standard-density a-SiO2 network prepared by the bond-switch technique, one CO molecule, lowest-energy site in one cell, centered 3 Å from the nearest atom of the pristine glass, shortest contact C–O 2.97 Å by r2SCAN+rVV10 (remark: not checked against measurements; the glass is a bond-switching model) -> solution energy E_sol (gas-phase reference, negative = bound) -0.32 eV, ZPE correction to E_sol 0.03 eV
InGaZnO4 (indium gallium zinc oxide) (P2/m), Fe dopant on a Ga site, Ga and Zn ordered in rows, charge +1, spin 2, about Cs symmetry, nucleus: Ga with 5 O at 1.87 to 2.15 Å, 3.32 Å from the atom with the most spin, mean of 2 alike by r2SCAN on HSE06 geometries -> site spin magnetisation (Voronoi-cell integration) 0.006 electrons